Relaxed structures from a DFT study of a regular Hf-O bond near the interface of HfO2 on In-terminated InP(001)

They can include metastable forms and reference structures, such as a clean host or a free molecule. Learned potentials proposed many of the starting structures, and made any amorphous part.

A reaction's end (H4Hf40In48O91P40), relaxed in r2SCAN:
223
Lattice="11.8136 0 0 0 11.8136 0 -0.8021 0.7051 27.9106" pbc="T T T"
O 1.333 1.616 0.224
In 9.144 5.59 0.168
In 11.671 8.82 0.234
In 5.271 9.261 0.24
H 9.584 10.472 0.233
In 8.759 0.167 0.603
In 11.535 3.119 0.737
In 2.725 0.131 1.14
P 7.155 4.504 1.497
P 10.034 7.488 1.641
P 4.003 7.553 1.632
P 1.32 4.842 1.655
P 6.926 10.549 1.747
P 4.305 1.92 1.845
P 1.034 10.359 1.981
P 10.012 1.703 2.143
In 5.634 6.063 2.986
In 8.461 9.007 3.095
In 2.634 3.337 3.225
In 11.547 6.08 3.21
In 5.593 0.208 3.316
In 2.641 8.92 3.336
In 8.417 3.214 3.353
In 11.491 0.14 3.465
P 7.034 7.514 4.606
P 1.24 1.713 4.713
P 4.193 4.715 4.677
P 10.002 4.666 4.727
P 9.928 10.413 4.716
P 4.082 10.516 4.742
P 7.038 1.664 4.816
P 1.126 7.522 4.795
In 2.627 0.199 6.23
In 11.483 3.134 6.169
In 5.55 3.186 6.21
In 2.674 6.091 6.213
In 8.503 6.113 6.189
In 5.595 9.004 6.151
In 11.456 9.028 6.222
In 8.543 11.953 6.213
P 1.147 4.62 7.642
P 10.035 1.622 7.667
P 4.09 1.704 7.681
P 7.038 4.633 7.698
P 4.113 7.582 7.697
P 9.984 7.559 7.682
P 1.119 10.534 7.68
P 7.072 10.462 7.662
In 8.535 3.11 9.115
In 2.597 3.174 9.147
In 11.487 6.094 9.133
In 5.596 11.996 9.061
In 5.558 6.096 9.203
In 2.59 9.045 9.155
In 8.545 9.017 9.189
In 11.477 11.974 9.216
P 4.11 10.563 10.538
P 7.062 1.607 10.581
P 1.136 1.714 10.634
P 10.01 4.596 10.57
P 1.102 7.579 10.648
P 4.003 4.666 10.678
P 7.074 7.545 10.664
P 10.059 10.42 10.704
In 5.515 3.086 11.976
In 5.572 9.104 12.016
In 2.661 12.042 12.013
In -0.279 3.261 12.111
In 8.558 6.011 12.108
In 8.524 11.905 12.065
In 2.495 6.142 12.225
In -0.352 8.913 12.315
P 9.994 1.687 13.414
P 6.981 4.519 13.45
P 4.085 7.733 13.525
P 1.303 10.538 13.508
P 4.123 1.644 13.591
P 7.016 10.498 13.581
P 9.967 7.332 13.741
P 0.914 4.787 13.766
In 2.785 3.452 14.74
In 11.353 11.876 14.691
In 8.32 2.886 14.85
In 5.586 6.147 14.777
In 8.389 8.893 14.996
In 2.964 9.396 15.093
In 5.762 12.127 15.087
O 10.17 10.199 15.168
H 5.338 3.184 15.504
O 3.876 5.173 15.559
In 11.007 6.01 15.784
O 7.294 1.428 15.945
O 9.495 4.308 15.886
O 7.066 7.175 15.877
O 4.476 10.629 16.031
H 5.585 3.294 16.196
H 2.132 8.951 16.528
O -0.398 7.947 16.728
O 2.512 3.086 16.797
O -0.19 11.83 16.755
Hf 10.711 9.867 17.045
O 0.95 5.656 17.138
O 8.616 9.042 17.154
Hf 3.118 5.132 17.429
O 5.079 1.159 17.6
O 7.006 3.608 17.702
Hf 8.934 4.086 17.789
O 6.823 11.23 17.81
O 9.121 2.048 17.93
O 10.255 5.764 17.915
O 2.993 7.133 17.854
Hf 7.182 7.398 17.863
O -0.04 2.829 17.963
Hf 4.84 10.862 17.966
Hf 7.129 1.499 18.167
Hf 3.406 2.026 18.233
Hf 0.973 7.561 18.231
O 4.404 3.869 18.324
O 5.816 8.802 18.269
O 0.588 9.555 18.342
O 9.756 11.13 18.325
Hf 10.938 1.081 18.383
O 5.464 6.309 18.358
O 2.937 11.794 18.425
Hf 0.072 4.559 18.805
O 7.84 5.601 18.934
Hf 8.117 10.165 19.034
O 2.044 4.865 19.214
Hf 5.985 4.563 19.449
Hf 4.249 7.67 19.422
O 8.495 7.98 19.397
O 3.985 9.78 19.54
O 9.929 4.16 19.608
O 0.458 11.906 19.62
Hf 1.872 10.443 19.678
O 6.301 2.584 19.845
O -0.217 6.86 19.879
O 7.739 12.27 19.916
Hf 9.515 6.333 20.012
O 2.141 8.19 19.953
O 3.099 2.488 20.15
O 10.404 1.499 20.516
O 4.16 5.614 20.507
O 6.802 9.816 20.63
O 9.508 10.121 20.615
O 5.009 12.111 20.665
O 0.316 4.063 20.791
Hf 2.323 4.305 21.168
O 0.546 9.899 21.347
Hf 10.956 11.477 21.257
Hf 6.771 1.407 21.415
O 4.85 8.001 21.384
Hf 4.976 10.223 21.435
Hf 10.247 3.293 21.475
O 6.498 4.996 21.484
O 2.835 11.093 21.495
O 9.306 5.227 21.731
Hf 0.989 7.796 21.718
Hf 3.389 1.262 21.758
O 8.245 2.745 22.049
Hf 8.212 9.9 22.126
O 1.98 2.678 22.313
Hf 5.018 6.135 22.333
O 1.83 5.983 22.361
O 5.013 2.102 22.531
O 8.212 7.977 22.504
O 6.719 11.408 22.612
O 0.437 12.268 22.618
O 9.67 11.228 22.84
O -0.473 7.716 22.94
O 2.298 8.755 22.983
O 3.923 4.531 23.074
Hf 7.867 4.619 23.161
O -0.601 3.394 23.251
Hf 1.631 10.688 23.262
O 4.62 10.191 23.419
O 2.741 0.755 23.753
Hf 0.765 2.066 23.913
O 6.524 6.067 23.855
O 4.034 6.802 24.13
O 6.564 3.276 24.337
O 9.094 5.951 24.312
O 8.047 9.849 24.266
O -0.057 10.02 24.296
Hf 4.618 3.002 24.409
Hf 2.226 5.669 24.406
Hf 8.051 7.75 24.487
O 8.974 3.441 24.58
Hf 6.253 10.885 24.616
O 10.841 0.917 24.746
O 2.187 3.588 24.686
O 0.188 5.899 24.803
O 6 8.476 24.772
Hf 3.734 8.808 24.783
Hf 9.886 10.804 24.81
O 5.231 0.907 24.935
Hf -0.112 8.041 24.908
O 2.454 10.37 25.123
Hf 10.434 4.671 25.178
O 1.966 7.604 25.283
O 7.961 12.033 25.278
O 9.8 8.574 25.395
Hf 7.829 2.151 25.607
Hf 5.497 6.553 25.713
Hf 3.406 12.088 25.774
O 1.435 1.221 25.909
O -0.072 3.233 25.87
O 4.974 4.621 25.955
O 4.833 10.434 26.096
O 3.721 2.383 26.392
O 7.35 6.875 26.387
Hf -0.61 1.197 26.641
Hf 1.854 3.27 26.678
O 2.237 5.228 26.684
O 4.181 7.782 26.651
O 10.678 11.071 26.75
O 9.411 2.019 26.963
O 9.802 5.048 27.127
O 0.202 8.201 27.067
O 6.746 2.263 27.3
In 2.004 7.17 27.504
O 3.132 11.586 27.743
In 5.126 3.475 27.808

A reaction's end (H4Hf40In48O91P40), relaxed in r2SCAN:
223
Lattice="11.8136 0 0 0 11.8136 0 -0.8021 0.7051 27.9106" pbc="T T T"
H 9.448 10.497 0.036
O 1.356 1.595 0.234
In 9.102 5.634 0.24
In 11.652 8.839 0.232
In 5.235 9.204 0.201
In 8.652 0.112 0.649
In 11.446 3.032 0.706
In 2.735 0.116 1.15
P 7.152 4.498 1.556
P 1.261 4.768 1.614
P 3.97 7.529 1.658
P 10.038 7.514 1.673
P 6.867 10.471 1.778
P 4.317 1.893 1.873
P 1.031 10.348 1.987
P 9.956 1.631 2.167
In 5.599 6.04 3.023
In 8.44 8.979 3.138
In 2.603 3.307 3.21
In 11.545 6.046 3.2
In 5.577 0.169 3.346
In 8.409 3.179 3.395
In 2.613 8.893 3.357
In 11.473 0.104 3.484
P 7.019 7.477 4.631
P 1.228 1.68 4.716
P 10.006 4.639 4.732
P 4.158 4.667 4.684
P 9.917 10.378 4.742
P 7.024 1.619 4.841
P 1.111 7.476 4.804
P 4.065 10.477 4.76
In 2.612 0.162 6.24
In 5.519 3.135 6.218
In 11.48 3.105 6.178
In 2.657 6.048 6.23
In 8.498 6.072 6.203
In 5.585 8.973 6.172
In 11.439 8.976 6.237
In 8.534 11.916 6.242
P 10.033 1.592 7.671
P 4.072 1.654 7.702
P 1.136 4.579 7.665
P 7.019 4.585 7.684
P 4.112 7.535 7.697
P 9.979 7.509 7.702
P 7.064 10.422 7.686
P 1.117 10.478 7.679
In 8.518 3.077 9.106
In 5.585 11.952 9.09
In 2.584 3.129 9.171
In 5.551 6.043 9.202
In 11.482 6.052 9.167
In 2.59 8.988 9.156
In 8.534 8.963 9.209
In 11.483 11.934 9.201
P 7.048 1.594 10.583
P 1.127 1.657 10.648
P 9.971 4.562 10.574
P 4.113 10.483 10.551
P 3.989 4.634 10.683
P 1.148 7.506 10.669
P 7.077 7.462 10.669
P 10.074 10.383 10.68
In 5.521 3.099 11.989
In 5.555 8.982 12.023
In 8.54 11.885 12.02
In 2.669 11.975 12.006
In -0.335 3.201 12.091
In 8.547 5.958 12.174
In 2.513 6.064 12.305
In -0.31 8.882 12.267
P 9.946 1.664 13.421
P 4.136 1.601 13.55
P 6.929 4.509 13.532
P 7.063 10.409 13.471
P 1.302 10.5 13.524
P 4.133 7.621 13.611
P 10.03 7.332 13.693
P 0.867 4.679 13.762
In 2.689 3.272 14.734
In 11.357 11.885 14.665
In 8.238 2.833 14.89
In 5.79 12.023 14.9
In 5.622 6.107 15.026
In 8.471 8.913 14.959
In 2.973 9.338 15.067
O 10.198 10.209 15.174
O 3.723 4.978 15.429
In 11.023 6.005 15.72
O 9.539 4.291 15.807
O 7.301 7.347 15.774
O 7.351 1.167 15.861
O 4.45 10.663 15.93
H 2.255 8.873 16.586
O -0.362 7.966 16.722
O -0.188 11.864 16.736
O 2.543 2.972 16.847
H 5.673 5.928 16.849
O 7.092 3.408 17.081
H 6.211 3.819 17.109
O 0.983 5.695 17.111
Hf 10.733 9.884 17.052
O 8.706 9.11 17.223
Hf 3.096 5.076 17.32
O 5.155 1.157 17.588
Hf 8.996 4.057 17.7
O -0.162 2.915 17.85
O 10.254 5.737 17.838
Hf 7.1 7.371 17.78
O 6.837 11.138 17.841
O 9.121 2.018 17.866
O 3.103 7.016 17.928
Hf 4.848 10.844 17.855
O 5.627 8.767 17.989
Hf 7.195 1.357 18.072
O 4.582 3.988 18.233
Hf 1.034 7.605 18.181
Hf 3.519 2.032 18.277
O 0.629 9.607 18.323
Hf 10.972 1.116 18.35
O 9.825 11.159 18.396
O 2.977 11.844 18.387
Hf 0.092 4.597 18.765
O 7.798 5.401 18.759
Hf 8.202 10.115 19.038
O 2.091 4.692 19.133
O 5.727 6.564 19.105
O 8.4 7.864 19.342
Hf 4.247 7.841 19.439
O 4.049 9.894 19.544
O 9.934 4.16 19.559
O 0.505 11.983 19.61
O 6.543 2.683 19.68
Hf 5.876 4.654 19.727
Hf 1.893 10.521 19.669
O -0.195 6.839 19.769
Hf 9.496 6.268 19.9
O 2.147 8.267 19.924
O 7.773 12.234 19.903
O 3.246 2.54 20.181
O 10.403 1.523 20.491
O 6.798 9.77 20.591
O 9.542 10.028 20.631
O 4.131 5.373 20.713
O 5.054 12.214 20.682
O 0.294 4.117 20.754
Hf 2.292 4.306 21.135
Hf 10.952 11.496 21.224
Hf 6.826 1.464 21.342
O 0.578 9.95 21.324
O 4.73 8.023 21.444
Hf 5.021 10.312 21.44
Hf 10.234 3.32 21.45
O 2.876 11.163 21.487
O 6.497 5.02 21.643
O 9.287 5.263 21.678
Hf 1.038 7.835 21.72
Hf 3.469 1.33 21.813
O 8.257 2.784 22.07
Hf 8.204 9.908 22.123
O 2.001 2.703 22.293
O 1.885 6.013 22.359
Hf 4.981 6.186 22.444
O 5.101 2.208 22.543
O 8.154 8.008 22.546
O 6.723 11.433 22.562
O 0.419 12.296 22.591
O 9.668 11.253 22.804
O -0.433 7.753 22.921
O 2.294 8.797 22.994
O -0.587 3.393 23.192
Hf 7.905 4.677 23.22
Hf 1.642 10.745 23.238
O 3.965 4.592 23.316
O 4.637 10.244 23.417
O 2.736 0.789 23.747
Hf 0.751 2.101 23.888
O 6.522 6.112 23.939
O 4.033 6.869 24.208
O 9.098 6.015 24.335
O 8.043 9.911 24.268
O -0.05 10.079 24.277
O 6.651 3.332 24.428
Hf 2.232 5.696 24.439
Hf 4.717 3.068 24.492
Hf 8.035 7.815 24.527
O 9.053 3.497 24.596
Hf 6.255 10.96 24.608
O 10.835 0.962 24.749
O 2.09 3.622 24.692
O 0.185 5.954 24.821
O 6 8.532 24.797
Hf 3.745 8.876 24.804
Hf 9.89 10.852 24.789
O 5.219 0.949 24.917
Hf -0.09 8.102 24.893
O 2.452 10.425 25.112
O 7.983 12.118 25.234
Hf 10.429 4.767 25.272
O 1.97 7.658 25.314
O 9.814 8.637 25.372
Hf 7.934 2.21 25.669
Hf 5.504 6.611 25.781
Hf 3.403 12.137 25.774
O 1.43 1.266 25.898
O -0.11 3.295 25.927
O 5.051 4.667 26.067
O 4.839 10.498 26.081
O 3.721 2.436 26.394
O 7.35 6.966 26.446
Hf -0.577 1.207 26.646
Hf 1.836 3.306 26.679
O 2.277 5.267 26.664
O 4.202 7.898 26.701
O 10.665 11.096 26.749
O 9.487 2.106 27.029
O 0.167 8.213 27.064
O 9.742 5.101 27.175
O 6.757 2.255 27.314
In 1.952 7.179 27.532
O 3.124 11.58 27.729
In 5.147 3.476 27.87

A reaction's end (H4Hf40In48O91P40), relaxed in HSE06:
223
Lattice="11.8136 0 0 0 11.8136 0 -0.8021 0.7051 27.9106" pbc="T T T"
O 1.339 1.631 0.223
In 9.133 5.609 0.189
In 11.712 8.832 0.248
H 9.524 10.496 0.183
In 5.282 9.332 0.277
In 8.742 0.183 0.623
In 11.549 3.138 0.769
In 2.728 0.158 1.155
P 7.167 4.5 1.523
P 10.059 7.503 1.647
P 4.032 7.57 1.621
P 1.338 4.845 1.683
P 6.94 10.565 1.798
P 4.32 1.922 1.873
P 1.055 10.372 2
P 10.027 1.702 2.148
In 5.645 6.071 2.991
In 8.483 9.005 3.111
In 2.647 3.339 3.247
In 11.559 6.087 3.22
In 2.665 8.922 3.333
In 5.599 0.221 3.352
In 8.438 3.213 3.365
In 11.498 0.143 3.477
P 7.047 7.516 4.612
P 1.248 1.712 4.723
P 4.207 4.722 4.685
P 10.018 4.668 4.732
P 9.942 10.418 4.73
P 7.056 1.673 4.832
P 1.146 7.531 4.794
P 4.09 10.515 4.754
In 2.635 0.197 6.234
In 11.496 3.137 6.174
In 5.564 3.193 6.215
In 2.684 6.096 6.215
In 8.516 6.112 6.188
In 5.608 9.005 6.155
In 11.473 9.028 6.222
In 8.555 11.956 6.223
P 1.159 4.624 7.641
P 10.048 1.625 7.669
P 4.101 1.705 7.676
P 7.054 4.635 7.698
P 4.125 7.584 7.696
P 9.999 7.557 7.676
P 1.131 10.532 7.681
P 7.082 10.463 7.663
In 8.547 3.111 9.112
In 2.607 3.173 9.139
In 11.494 6.091 9.129
In 5.602 11.996 9.056
In 5.57 6.097 9.194
In 2.602 9.045 9.152
In 8.558 9.013 9.178
In 11.488 11.973 9.209
P 4.118 10.564 10.534
P 7.07 1.607 10.568
P 1.145 1.714 10.622
P 10.022 4.593 10.568
P 1.11 7.577 10.637
P 4.014 4.667 10.661
P 7.09 7.541 10.65
P 10.071 10.416 10.689
In 5.526 3.091 11.955
In 5.584 9.094 11.993
In 8.534 11.902 12.04
In 2.665 12.044 12.002
In -0.27 3.251 12.104
In 8.566 6.007 12.101
In 2.501 6.135 12.204
In -0.342 8.908 12.299
P 9.997 1.675 13.399
P 6.985 4.517 13.433
P 4.092 7.729 13.495
P 1.301 10.543 13.493
P 4.134 1.652 13.565
P 7.034 10.484 13.552
P 0.93 4.779 13.746
P 9.972 7.33 13.734
In 2.8 3.451 14.729
In 11.341 11.859 14.684
In 8.316 2.873 14.827
In 5.583 6.144 14.755
In 8.392 8.887 14.99
In 5.775 12.116 15.033
In 2.98 9.404 15.054
O 10.171 10.182 15.163
H 5.359 3.186 15.474
O 3.883 5.173 15.551
In 10.999 6.01 15.778
O 7.268 1.433 15.92
O 9.476 4.293 15.869
O 7.041 7.173 15.869
O 4.48 10.653 15.995
H 5.583 3.301 16.175
H 2.175 8.935 16.494
O -0.405 7.939 16.728
O -0.222 11.829 16.742
O 2.518 3.079 16.779
Hf 10.705 9.863 17.042
O 0.941 5.65 17.127
O 8.601 9.041 17.14
Hf 3.094 5.122 17.41
O 5.067 1.155 17.621
O 6.996 3.601 17.711
Hf 8.925 4.076 17.773
O 6.808 11.23 17.813
O 9.104 2.039 17.919
O 10.253 5.742 17.889
O 2.982 7.117 17.859
Hf 7.17 7.409 17.852
Hf 4.828 10.861 17.94
O -0.058 2.816 17.958
Hf 7.108 1.498 18.164
Hf 3.399 2.029 18.235
Hf 0.964 7.556 18.226
O 4.392 3.879 18.319
O 5.796 8.809 18.252
O 0.6 9.552 18.318
O 9.749 11.113 18.323
Hf 10.915 1.075 18.381
O 5.471 6.326 18.394
O 2.931 11.796 18.418
Hf 0.064 4.548 18.792
O 7.842 5.601 18.904
Hf 8.102 10.172 19.043
O 2.034 4.84 19.197
Hf 5.978 4.562 19.444
Hf 4.238 7.676 19.42
O 8.487 7.978 19.386
O 3.978 9.787 19.534
O 9.92 4.161 19.594
O 0.435 11.89 19.613
Hf 1.863 10.447 19.673
O 6.287 2.583 19.849
O -0.228 6.849 19.855
O 2.127 8.196 19.946
O 7.717 12.274 19.91
Hf 9.506 6.321 19.987
O 3.091 2.478 20.153
O 10.395 1.493 20.515
O 4.138 5.601 20.52
O 6.791 9.818 20.642
O 9.483 10.135 20.623
O 5.003 12.115 20.704
O 0.305 4.06 20.776
Hf 2.31 4.3 21.155
O 0.543 9.9 21.345
Hf 10.947 11.474 21.259
Hf 6.756 1.411 21.418
O 4.837 7.997 21.373
Hf 4.963 10.219 21.437
Hf 10.237 3.295 21.466
O 6.492 5.009 21.477
O 2.828 11.097 21.494
O 9.299 5.231 21.716
Hf 1.002 7.802 21.726
Hf 3.385 1.266 21.772
O 8.238 2.756 22.049
Hf 8.2 9.909 22.146
O 1.979 2.684 22.315
Hf 5.008 6.131 22.332
O 1.829 5.979 22.358
O 5.006 2.113 22.545
O 8.194 7.994 22.532
O 6.725 11.419 22.626
O 0.428 12.266 22.616
O 9.678 11.201 22.854
O -0.448 7.725 22.952
O 2.304 8.764 22.976
O 3.928 4.536 23.103
O -0.614 3.373 23.231
Hf 7.867 4.625 23.159
Hf 1.622 10.69 23.264
O 4.638 10.178 23.426
O 2.721 0.749 23.753
Hf 0.753 2.069 23.906
O 6.517 6.062 23.857
O 4.029 6.803 24.13
O 6.571 3.274 24.35
O 9.084 5.956 24.32
O 8.032 9.858 24.292
O -0.056 10.025 24.317
Hf 4.626 3.012 24.424
Hf 2.216 5.675 24.403
Hf 8.043 7.757 24.506
O 8.974 3.461 24.588
Hf 6.244 10.904 24.628
O 2.171 3.595 24.683
O 10.837 0.909 24.759
O 0.173 5.903 24.82
O 5.991 8.463 24.798
Hf 3.738 8.805 24.79
Hf 9.884 10.804 24.827
O 5.203 0.908 24.941
Hf -0.111 8.046 24.919
O 2.463 10.372 25.117
Hf 10.416 4.689 25.215
O 1.959 7.607 25.267
O 7.95 12.054 25.275
O 9.799 8.582 25.398
Hf 7.843 2.165 25.622
Hf 5.493 6.545 25.713
Hf 3.387 12.093 25.778
O 1.427 1.233 25.91
O -0.083 3.234 25.862
O 4.984 4.612 25.987
O 4.831 10.44 26.12
O 3.711 2.393 26.401
O 7.342 6.869 26.404
Hf -0.614 1.211 26.646
O 4.159 7.752 26.64
Hf 1.846 3.281 26.664
O 2.227 5.24 26.681
O 10.668 11.081 26.776
O 9.416 2.04 26.97
O 0.228 8.212 27.081
O 9.801 5.062 27.166
O 6.745 2.261 27.313
In 2.033 7.182 27.49
In 5.133 3.472 27.825
O 3.121 11.611 27.755

A reaction's end (H4Hf40In48O91P40), relaxed in HSE06:
223
Lattice="11.8136 0 0 0 11.8136 0 -0.8021 0.7051 27.9106" pbc="T T T"
In 5.988 2.762 0.003
O 1.482 1.471 0.239
In 5.242 9.313 0.226
H 9.583 10.475 0.239
In 8.969 5.75 0.334
In 11.691 8.881 0.264
In 11.547 3.133 0.643
In 8.748 0.157 0.657
In 2.789 0.115 1.209
P 7.137 4.504 1.63
P 1.357 4.804 1.618
P 4.022 7.574 1.639
P 10.076 7.556 1.709
P 6.929 10.525 1.768
P 4.391 1.885 1.904
P 1.08 10.348 2.036
P 10.062 1.717 2.125
In 5.616 6.077 3.047
In 8.484 9.022 3.141
In 2.669 3.317 3.21
In 11.593 6.059 3.19
In 5.65 0.181 3.372
In 8.486 3.196 3.397
In 2.668 8.895 3.371
In 11.513 0.146 3.467
P 7.061 7.511 4.629
P 1.278 1.7 4.71
P 4.193 4.688 4.697
P 10.065 4.661 4.735
P 9.96 10.423 4.737
P 7.096 1.642 4.844
P 1.155 7.481 4.803
P 4.118 10.491 4.762
In 2.656 0.175 6.226
In 11.528 3.117 6.172
In 5.572 3.151 6.205
In 2.685 6.054 6.237
In 8.54 6.093 6.185
In 5.625 8.986 6.176
In 11.479 8.997 6.211
In 8.578 11.932 6.252
P 10.079 1.607 7.667
P 4.118 1.666 7.682
P 1.17 4.587 7.666
P 7.066 4.603 7.667
P 4.145 7.546 7.689
P 10.021 7.527 7.681
P 7.101 10.435 7.683
P 1.157 10.49 7.658
In 8.555 3.087 9.088
In 11.507 6.059 9.148
In 2.619 8.998 9.139
In 5.611 11.957 9.075
In 2.622 3.129 9.15
In 5.586 6.048 9.177
In 8.569 8.965 9.188
In 11.519 11.935 9.181
P 4.139 10.488 10.536
P 7.079 1.6 10.554
P 1.158 1.659 10.62
P 10.005 4.565 10.559
P 1.17 7.515 10.644
P 7.11 7.463 10.643
P 4.024 4.638 10.652
P 10.108 10.38 10.654
In 5.546 3.097 11.954
In 5.581 8.974 11.992
In 8.566 11.88 11.976
In 2.683 11.976 11.981
In -0.301 3.196 12.066
In 8.566 5.949 12.144
In -0.294 8.871 12.247
In 2.536 6.066 12.258
P 9.977 1.645 13.383
P 7.095 10.402 13.427
P 4.154 1.607 13.51
P 6.957 4.492 13.5
P 1.316 10.495 13.492
P 4.158 7.608 13.573
P 0.901 4.684 13.722
P 10.032 7.323 13.675
In 11.354 11.849 14.639
In 2.727 3.292 14.697
In 8.26 2.796 14.839
In 5.803 12.007 14.834
In 8.467 8.899 14.944
In 5.642 6.085 14.985
In 2.994 9.331 15.016
O 10.2 10.179 15.147
O 3.75 4.982 15.434
In 11.011 5.991 15.695
O 7.32 1.177 15.826
O 9.518 4.256 15.781
O 7.265 7.371 15.761
O 4.473 10.66 15.876
H 2.29 8.889 16.542
O -0.367 7.945 16.697
O -0.233 11.848 16.707
O 2.537 2.967 16.803
H 5.759 5.843 16.808
Hf 10.722 9.864 17.032
O 7.055 3.383 17.097
H 6.183 3.801 17.109
O 0.956 5.666 17.084
O 8.716 9.112 17.203
Hf 3.072 5.052 17.309
O 5.136 1.128 17.602
Hf 8.956 4.039 17.667
O 9.095 2.002 17.842
O -0.166 2.882 17.838
O 10.224 5.712 17.798
Hf 7.045 7.316 17.764
Hf 4.832 10.826 17.809
O 6.821 11.115 17.822
O 3.066 7.002 17.898
O 5.6 8.737 17.977
Hf 7.17 1.337 18.056
Hf 3.481 2.004 18.241
O 4.537 3.951 18.244
Hf 1.006 7.575 18.164
Hf 10.942 1.095 18.329
O 0.627 9.578 18.289
O 2.958 11.806 18.33
O 9.825 11.121 18.409
Hf 0.058 4.574 18.733
O 7.766 5.387 18.747
Hf 8.181 10.083 19.017
O 2.056 4.708 19.12
O 5.63 6.493 19.056
O 8.351 7.833 19.306
Hf 4.216 7.844 19.4
O 9.898 4.148 19.518
O 4.04 9.891 19.523
Hf 1.876 10.505 19.634
O 0.481 11.95 19.58
O 6.523 2.659 19.687
Hf 5.845 4.611 19.745
O -0.23 6.81 19.734
Hf 9.461 6.239 19.866
O 2.133 8.247 19.897
O 7.743 12.215 19.887
O 3.143 2.465 20.14
O 10.364 1.476 20.449
O 6.772 9.748 20.584
O 9.504 9.974 20.622
O 0.25 4.072 20.714
O 5.042 12.2 20.702
O 4.123 5.201 20.793
Hf 2.229 4.272 21.107
Hf 10.914 11.442 21.169
Hf 6.813 1.44 21.341
O 0.559 9.912 21.285
Hf 10.184 3.273 21.408
O 4.696 7.94 21.401
Hf 4.999 10.295 21.424
O 2.858 11.151 21.451
O 6.494 5.038 21.653
O 9.273 5.248 21.657
Hf 1.033 7.821 21.713
Hf 3.462 1.317 21.798
O 8.234 2.773 22.079
Hf 8.176 9.889 22.121
O 2.024 2.701 22.303
O 1.876 5.984 22.333
O 5.088 2.22 22.525
Hf 4.93 6.136 22.464
O 0.392 12.237 22.525
O 8.103 8.005 22.577
O 6.703 11.412 22.557
O 9.655 11.228 22.782
O -0.401 7.749 22.947
O 2.296 8.788 22.957
O -0.652 3.241 23.108
Hf 7.915 4.697 23.219
Hf 1.623 10.711 23.197
O 4.617 10.224 23.399
O 3.916 4.566 23.488
O 2.693 0.749 23.702
Hf 0.717 2.022 23.789
O 6.479 6.097 23.951
O 4.002 6.875 24.199
O 8.025 9.921 24.261
O -0.075 10.101 24.261
O 6.705 3.31 24.397
Hf 2.148 5.716 24.448
O 9.036 6.059 24.364
Hf 4.792 3.048 24.506
Hf 7.986 7.847 24.561
Hf 6.224 10.931 24.602
O 9.083 3.565 24.68
O 1.698 3.711 24.683
O 10.787 1 24.773
O 5.969 8.559 24.81
Hf 3.721 8.87 24.808
Hf 9.871 10.88 24.782
O 5.18 0.927 24.895
O 0.09 6.006 24.913
Hf -0.117 8.143 24.924
O 2.425 10.43 25.084
O 7.947 12.098 25.237
O 1.932 7.677 25.279
O 9.784 8.668 25.385
Hf 10.31 4.912 25.456
Hf 7.954 2.192 25.665
Hf 3.358 12.152 25.732
O 1.338 1.364 25.788
Hf 5.46 6.577 25.778
O 5.154 4.628 26.147
O 4.794 10.505 26.08
O 3.651 2.474 26.276
O -0.308 3.502 26.391
O 7.276 7.016 26.479
Hf 1.775 3.339 26.638
O 2.337 5.291 26.608
Hf -0.589 1.216 26.679
O 4.146 7.862 26.675
O 10.698 11.101 26.743
O 9.419 1.988 27.055
O 0.201 8.254 27.088
O 6.752 2.234 27.293
O 9.601 5.239 27.313
In 1.994 7.203 27.514
O 3.101 11.636 27.692
